Simulation summary

compound	system	theory	remark	result
amorphous SiO2 with 4.1 OH per nm²	reaction O-H* + AlMe2(OiPr) → O-AlMe(OiPr)* + CH4 (AlMe2(OiPr) = isopropoxodimethylaluminium), 1.45 nm² cell	ωB97M-V//r²SCAN+rVV10	r2SCAN+rVV10 missed its lab check on barriers; one patch of a glass that a learned potential made; the adsorbed and transition states count from slightly different forms of the surface; the slab has a lower form	E_TS − E_IS, with the adsorbed state as initial state (IS) 0.81 eV
clean Si0.5Ge0.5(001)-(2×1) strained to Si (−2.0%)	reaction SiH4(g) → SiH3* + H* (dissociative adsorption) at the two atoms of one dimer (bare Ge and bare Ge), 2.36 nm² cell	HSE06-D3(BJ)//r²SCAN+rVV10	r2SCAN+rVV10 missed its lab check on barriers; one random arrangement of the alloy	surface reaction barrier from the adsorbed reactant, E_act 0.67 eV; ΔE_TS with reactants at infinite separation as reference 0.25 eV; reverse activation barrier E_a(rev) 1.84 eV; overall reaction barrier, maximum energy rise from any state to a subsequent state 0.67 eV
otherwise hydrogen-covered silicon (001)-(2×1) surface	reaction SiH3* + H* → SiH2* + H2(g) (elimination from an adsorbed fragment; the group's H leaves with the other site's H, and its Si atom bonds to that site) at neighbouring atoms of two dimers in one row (Si-SiH3 and Si-H), 2.36 nm² cell	RPBE//r²SCAN+rVV10	not checked against measurements	forward reaction barrier, E_a,fwd 3.03 eV; backward barrier from the adsorbed products 1.92 eV
clean C54-TiSi2(001) surface	reaction Mo(MeCp)(CO)2(NO) → Mo(MeCp)(CO)2* + NO* (Mo(MeCp)(CO)2(NO) = dicarbonyl(methylcyclopentadienyl)(nitrosyl)molybdenum), 1.57 nm² cell	rev-vdW-DF2//r²SCAN+rVV10	r2SCAN+rVV10 missed its lab check on barriers; from a constrained structure, not a true saddle; the adsorbed molecule has a nearly broken bond; the slab has a lower form	E_TS − E_IS, with the adsorbed state as initial state (IS) 0.25 eV
bare anatase TiO2(101)	etch step CCl4(g) → CCl3 (near the surface, with no covalent bond to it) + Cl (on 1 Ti), where the CCl3 is held as a cation (CCl4 breaking its C-Cl bond), 1.16 nm² cell	HSE06-D3(BJ)//r²SCAN+rVV10	not checked against measurements; the saddle may be that of another motion	forward activation barrier starting from the adsorbed reactant 1.43 eV; saddle-point energy relative to the separated reactants 0.76 eV; barrier height for the reverse reaction 0.16 eV; overall activation energy, taken as the largest climb from any state to a later one 1.43 eV
W (110), bare	reaction C5H13O2Si* + H2O → C5H14O2Si + OH* at a full inhibitor layer of trimethoxy(propyl)silane (bound by Si(nPr)(OMe)3 → SiC5H13O2* + CH2O* + ½ H2; 2.0 per nm²), 1.48 nm² cell	r²SCAN+rVV10	this method missed its lab check on layers' densities and losses; a higher saddle may lie on the way; the reference surface relaxed to a lower form	E_TS − E_IS, with the adsorbed state as initial state (IS) 0.28 eV; ΔE‡ relative to the separated reactants -0.12 eV
hydroxylated tetragonal SrTiO3(001), SrO-ended, with 3.3 OH that bridge two Sr and 3.3 lattice OH per nm²	etch step HBr(g) → Br (on 2 Sr) + H (on 1 O) (HBr splitting its H-Br bond, starting over Sr and O), 1.21 nm² cell	r²SCAN+rVV10	not checked against measurements; no saddle was found; the surface is metastable, as it has a lower form	reaction barrier with respect to the path's starting point 0.00 eV
H-covered GaN(000-1)	reaction Al(CH3)3(g) + H* → Al(CH3)2* + CH4(g) (exchange with a surface group; the molecule's C atom bonds to the surface group's H atom, and the rest of the molecule stays on the surface) at a surface N atom, H on three top atoms in four, 1.05 nm² cell	rev-vdW-DF2//r²SCAN+rVV10	not checked against measurements	surface reaction barrier from the adsorbed reactant, E_act 1.28 eV; ΔE_TS with reactants at infinite separation as reference -0.76 eV; backward barrier from the adsorbed products 0.99 eV
α-phase Al2O3(0001) surface after hydroxylation, with an areal density of bridging OH of 15.3 nm⁻²	reaction O-H* + O-Zr(NMe2)3* → (O)2Zr(NMe2)2* + HNMe2 (later ligand exchange; following O-H* + Zr(NMe2)4 → O-Zr(NMe2)3* + HNMe2; the grafted Zr is bonded to one O and two OH of the surface), 1.37 nm² cell	rev-vdW-DF2//r²SCAN+rVV10	r2SCAN+rVV10 missed its lab check on barriers	forward reaction barrier, E_a,fwd 0.11 eV; backward barrier from the adsorbed products 0.28 eV; maximum uphill energy along the full pathway through desorption, from any state to any later one 0.80 eV
(100) surface of LiF	ligand transfer F* + AlCl(CH3)2 → CH3* + AlFCl(CH3), which hands CH3 to a top Li atom (originally bonded to 5 F), 1.18 nm² cell	rev-vdW-DF2//r²SCAN+rVV10	r2SCAN+rVV10 missed its lab check on barriers; a higher saddle may lie on the way; a lower path may exist	forward activation barrier starting from the adsorbed reactant 2.14 eV; saddle-point energy relative to the separated reactants 0.95 eV; backward barrier from the adsorbed product state 0.65 eV; effective activation energy E_a,eff (largest uphill climb from any state to a later one, desorption included) 2.83 eV
hydroxylated ZrO2 (monoclinic) (001), 7.5 bridging OH/nm^2	reaction O-H* + ZrCp(NMe2)3 → O-Zr(C5H5)(NMe2)2* + HNMe2 (first ligand exchange), 1.07 nm² cell	rev-vdW-DF2//r²SCAN+rVV10	r2SCAN+rVV10 missed its lab check on barriers	surface reaction barrier from the adsorbed reactant, E_act 0.10 eV; ΔE_TS with reactants at infinite separation as reference -0.85 eV; backward barrier from the adsorbed products 0.23 eV
Mo (110), bare	reaction C5H7O2* + H2O → Hacac + OH* at a full inhibitor layer of acetylacetone (enol) (bound by Hacac → C5H7O2* + ½ H2; 3.3 per nm²), 1.54 nm² cell	r²SCAN+rVV10	this method missed its lab check on layers' densities and losses; a higher saddle may lie on the way; includes a rearrangement of the surface; the reference surface relaxed to a lower form	E_TS − E_IS, with the adsorbed state as initial state (IS) 0.62 eV
amorphous Si3N4 with 4.3×10¹⁴ cm⁻² NH2 and 4.3×10¹⁴ cm⁻² NH	reaction N-H* + Ru(EtCp)2 → N-Ru(EtCp)* + EtCpH (Ru(EtCp)2 = bis(ethylcyclopentadienyl)ruthenium), 1.16 nm² cell	HSE06-D3(BJ)//r²SCAN+rVV10	r2SCAN+rVV10 missed its lab check on barriers; a higher saddle may lie on the way; a lower path may exist; crowded by its periodic images; its edge-sharing tetrahedra may be unusually reactive; one patch of a glass that a learned potential made; the slab has a lower form	E_TS − E_IS, with the adsorbed state as initial state (IS) 2.73 eV
amorphous HfO2 surface with an OH density of 6.7 nm⁻²	reaction O-H* + Hf(NEtMe)4 → O-Hf(NEtMe)3* + HNEtMe (Hf(NEtMe)4 = tetrakis(ethylmethylamido)hafnium) at a full inhibitor layer of acetic acid (bound by AcOH + OH* → C2H3O2* + H2O; 6.7 per nm²), less one molecule per cell,, 1.19 nm² cell	optB88-vdW//r²SCAN+rVV10	not checked against measurements; a surface atom is drawn up, over an unknown barrier; crowded by its periodic images; from a constrained structure, not a true saddle; one patch of a glass that a learned potential made; the true top may be higher	E_TS − E_IS, with the adsorbed state as initial state (IS) 0.89 eV
otherwise hydrogen-terminated 4H-SiC(000-1) surface	reaction H(g) + SiH3* → SiH2* + H2(g) (abstraction by a radical) at a surface C atom, a neighbouring C bears H, 0.98 nm² cell	rev-vdW-DF2//r²SCAN+rVV10	r2SCAN+rVV10 missed its lab check on barriers; the saddle may be that of another motion	E(TS) − E(adsorbed reactants) 0.01 eV; saddle-point energy relative to the reactant asymptote -0.08 eV; backward activation energy from the adsorbed product complex 0.81 eV; maximum rise in energy from any state to a later one on the full reaction and desorption profile 0.06 eV
bare Cu(111)	reaction C3H7Cl2Si* + H2O → C3H8Cl2Si + OH* at a full inhibitor layer of trichloro(propyl)silane (bound by Si(nPr)Cl3 → SiC3H7Cl2* + Cl*; 2.0 per nm²), 1.48 nm² cell	rev-vdW-DF2//r²SCAN+rVV10	r2SCAN+rVV10 missed its lab check on layers' densities and losses; includes a rearrangement of the surface	E_TS − E_IS, with the adsorbed state as initial state (IS) 1.23 eV
ZnO(0001) (wurtzite, hydroxylated, bridging OH 5.6/nm²)	reaction MoO2Cl2 → MoO2Cl* + Cl*, 1.08 nm² cell	optB88-vdW//r²SCAN+rVV10	r2SCAN+rVV10 missed its lab check on barriers; a higher saddle may lie on the way; a lower path may exist; includes a rearrangement of the surface; other bonds change too; the polar slab has an unscreened field	E_TS − E_IS, with the adsorbed state as initial state (IS) 0.21 eV
hydrogenated amorphous silicon, with 10% H (modelled as H12Si108)	reaction Si-Si + H2O → Si-OH + H-Si of one molecule with one Si-Si bond, at one 2.35 Å bond picked as typical, with the attacked Si bonded to 4 Si, and the leaving Si to 4 Si at angles of 98°, 100° and 102° to the bond	r²SCAN+rVV10	barely checked against measurements; a learned potential made the glass; other bonds change too; probably about 0.2 eV too low, to judge by coupled cluster on molecules; the highest of 3 saddles	activation energy relative to the molecule's lowest-energy state next to the bond 0.90 eV
TiN(111), with a full layer of NH in the places of the next N	etch step *Ti + *NH2 + HF(g) → *Ti-F + NH3(g) (HF turning NH2 into NH3; once the site has reacted with 1 HF), 0.93 nm² cell	RPBE//r²SCAN+rVV10	not checked against measurements	forward activation barrier starting from the adsorbed reactant 0.37 eV; saddle-point energy relative to the separated reactants 0.12 eV; backward barrier from the adsorbed product state 0.33 eV
wurtzite-structure (B4) CoO(0001) with 5.7 bridging OH per nm², standing in for the native oxide of cobalt	reaction MoCl5 → MoCl5* (between the inhibitors) at a full inhibitor layer of aniline (bound by aniline + OH* → C6H6N* + H2O; 3.6 per nm²), 1.40 nm² cell	HSE06-D3(BJ)//r²SCAN+rVV10	not checked against measurements; its electronic state is in doubt; the adsorbed precursor is ionized, so this holds only at about one per cell; the top may be a constrained point on the way into the layer	E_TS − E_IS, with the adsorbed state as initial state (IS) 0.75 eV
bare Pt(111) facet	reaction HfCl4 → HfCl3* + Cl* (dissociative adsorption), 1.07 nm² cell	r²SCAN+rVV10	this method missed its lab check on barriers; its electronic state is in doubt	surface reaction barrier from the adsorbed reactant, E_act 0.32 eV; ΔE_TS with reactants at infinite separation as reference -1.68 eV; reverse activation barrier E_a(rev) 0.31 eV; overall reaction barrier, maximum energy rise from any state to a subsequent state 0.32 eV
Hf2Si2O5N2 in non-crystalline form	reaction Si-N + NH3 → Si-NH2 + H-N of one molecule with one Si-N bond, mean over 3 typical bonds	r²SCAN on r²SCAN+rVV10 geometries	barely checked against measurements; a learned potential made the glass; probably about 0.2 eV too low, to judge by coupled cluster on molecules; the search is unsure in glasses with a metal; at some sites the attacked bond doesn't fully break; at some sites a higher saddle may lie on the way; at some sites it includes the molecule's move from another atom, where it may react more easily	activation energy relative to the molecule's lowest-energy state next to the bond 3.12 eV
amorphous SiBCN network in which 8% of the atoms are hydrogen (simulation cell Si28B24N54C8H10)	reaction Si-C + H2 → Si-H + H-C of one molecule with one Si-C bond, at the bond with the lowest transition state found	r²SCAN on r²SCAN+rVV10 geometries	barely checked against measurements; the glass is a bond-switching model; this glass's gap and easiest reactions may be those of defects; probably about 0.2 eV too low, to judge by coupled cluster on molecules; the attacked bond doesn't fully break	activation energy relative to the molecule's lowest-energy state next to the bond 0.94 eV
(2×1) Ge(100) with one hydrogen atom chemisorbed on each atom of the surface dimers	etch step (*Ge)2(*GeH)GeH + H2O(g) → (*Ge)2GeH(OH) + *GeH2 (H2O breaking the Ge-Ge dimer bond), 1.28 nm² cell	rev-vdW-DF2//r²SCAN+rVV10	r2SCAN+rVV10 missed its lab check on barriers	E(TS) − E(adsorbed reactants) 1.14 eV; saddle-point energy relative to the separated-reactant asymptote 0.98 eV; backward barrier 0.88 eV; effective barrier (largest energy rise from an earlier to a later state along the pathway) 1.14 eV